Computed values

At the DFT (r2SCAN) level, ScMnPt₂ [I4/mmm, #139] shows a DOS(EF) of 0.32 per eV per atom.
According to r2SCAN+rVV10, K₄MnSc₃Te₈ [R3̄m, #166] has a DOS(EF) of 0.20 per eV per atom.
According to DFT (r2SCAN), TiRhPtCu [F-43m] has a DOS(EF) of 0.28 per eV per atom.
According to r2SCAN+U, Ca3CeV4O12 [Pm] has a DOS(EF) of 0.18 per eV per atom.